Formula & Theory & Remark & Result \\
\hline
InGaAs2 (112) [zincblende (110)] with a cubic CdSe (110) overlayer, coincidence cell 2 & r²SCAN+rVV10 & - & work of separation (WoS) 1.20 J/m2; d_min across the interface 2.49 Å; interface dipole barrier 0.11 eV \\
Nb2O5 (001) with a Zr3AlN (010) overlayer & r²SCAN+rVV10 & this method failed a lab check: work of separation & work of interfacial separation 3.21 J/m2 \\
Pm-3m VRh3(111) on P63/mmc WS2(0001) & r²SCAN+rVV10 & this method failed a lab check: work of separation & work of interfacial separation 1.56 J/m2 \\
TiAl(101) on Ti2N(101) (anti-rutile structure) & r²SCAN+rVV10 & - & work of separation (WoS) 3.14 J/m2; adhesion work (no more than twice the surface energy of the metal) 3.14 J/m2; contact angle θ 58 °; equilibrium interface separation d_eq 1.99 Å \\
Rh (001)/CaZrO3 (001) interface & r²SCAN+rVV10 & this method failed a lab check: a work of adhesion's change between two substrates & work of separation (WoS) 1.70 J/m2; adhesion work (no more than twice the surface energy of the metal) 1.70 J/m2; contact angle θ 117 ° \\
Ba2PCl (0001) with a La2SiO5 (010) overlayer & r²SCAN+rVV10 & - & work of interfacial separation 0.61 J/m2; minimum atom–atom distance between film and substrate 2.68 Å; potential step due to the interface dipole -0.63 eV \\
Pm-3m BaNbO3(100) on P63/mmc Re(10-10) & r²SCAN+rVV10 & - & work of interfacial separation 3.27 J/m2; minimum atom–atom distance between film and substrate 2.14 Å; contact potential difference (CPD) -2.46 eV \\
InTaO4 (010) with an Er (0001) overlayer & r²SCAN+rVV10 & this method failed a lab check: work of separation & work of interfacial separation 3.18 J/m2 \\
TiO2 (101) (I41/amd) with a PdCoO2 (0001) overlayer & r²SCAN+rVV10 & this method failed a lab check: work of separation & work of interfacial separation 2.07 J/m2 \\
SnO2 (101) with a BaWO4 (101) overlayer & r²SCAN+rVV10 & - & work of interfacial separation 1.02 J/m2; minimum atom–atom distance between film and substrate 2.08 Å; potential step due to the interface dipole -2.17 eV \\
GeS (001) with a PdCu3 (110) overlayer & r²SCAN+rVV10 & this method failed a lab check: work of separation & work of interfacial separation 1.63 J/m2 \\
In2Si2O7 (110) with an ilmenite-type CaSnO3 (0001) overlayer & r²SCAN+rVV10 & - & work of interfacial separation 0.90 J/m2; minimum atom–atom distance between film and substrate 2.25 Å; potential step due to the interface dipole -3.25 eV \\
rhombohedral MoS2 (0001) with a Nb2O5 (100) overlayer & r²SCAN+rVV10 & - & work of interfacial separation 0.38 J/m2; minimum atom–atom distance between film and substrate 3.00 Å; potential step due to the interface dipole 0.19 eV \\
CuInSe2 (110) with a LaScO3 (001) overlayer & r²SCAN+rVV10 & - & work of interfacial separation 1.16 J/m2; minimum atom–atom distance between film and substrate 1.93 Å; potential step due to the interface dipole -1.16 eV \\
Ge2Sb2Te5 (0001) with an AlNbO4 (001) overlayer & r²SCAN+rVV10 & - & work of interfacial separation 0.26 J/m2; minimum atom–atom distance between film and substrate 3.35 Å; potential step due to the interface dipole 0.25 eV \\
AlAs (110) with a RuGe (110) overlayer & r²SCAN+rVV10 & - & work of interfacial separation 1.68 J/m2; minimum atom–atom distance between film and substrate 2.32 Å; potential step due to the interface dipole 0.48 eV \\
Cu (111)/NbC (110) interface & r²SCAN+rVV10 & - & work of separation (WoS) 3.46 J/m2; adhesion work (no more than twice the surface energy of the metal) 3.46 J/m2; contact angle θ 30 °; equilibrium interface separation d_eq 1.99 Å \\
Cu (001)/Mo-ended MoB2 (0001) interface & r²SCAN+rVV10 & - & work of separation (WoS) 4.17 J/m2; adhesion work (no more than twice the surface energy of the metal) 4.04 J/m2; contact angle θ 0 °; equilibrium interface separation d_eq 2.11 Å \\
TiO2 (110) (P42/mnm) with a MoO3 (100) overlayer & r²SCAN+rVV10 & - & work of interfacial separation 0.20 J/m2; minimum atom–atom distance between film and substrate 2.59 Å; potential step due to the interface dipole 0.03 eV \\
Cu3Al (001) with a TaTe2 (20-1) overlayer & r²SCAN+rVV10 & - & work of interfacial separation 0.82 J/m2; minimum atom–atom distance between film and substrate 2.56 Å; contact potential difference (CPD) 0.13 eV \\
MgF2 (100) with a TmIn3 (100) overlayer & r²SCAN+rVV10 & this method failed a lab check: work of separation & work of interfacial separation 0.98 J/m2 \\
Fd-3m LaRh2(100) on P42/nmc Zn3P2(001) & r²SCAN+rVV10 & this method failed a lab check: work of separation & work of interfacial separation 2.54 J/m2 \\
MgAl2Se4 (0001) with a Mg3BN3 (10-10) overlayer & r²SCAN+rVV10 & - & work of interfacial separation 0.30 J/m2; minimum atom–atom distance between film and substrate 2.88 Å; potential step due to the interface dipole 0.01 eV \\
ZnGeP2 (101) with an AgAlS2 (101) overlayer, coincidence cell 3 & r²SCAN+rVV10 & - & work of separation (WoS) 1.24 J/m2; d_min across the interface 2.24 Å; interface dipole barrier 0.69 eV \\